DFT results

formula; space group; method; calculated minimum direct band gap (G0W0+SOC) [eV]; calculated G0W0+SOC direct–fundamental gap difference [eV]
aluminium oxide hydroxide; P2_12_12_1; G0W0@r²SCAN; 9.53; 0.00
La3Au3Sb4; I-43d; G0W0@r²SCAN (with r²SCAN's spin-orbit coupling added); 0.94; 0.16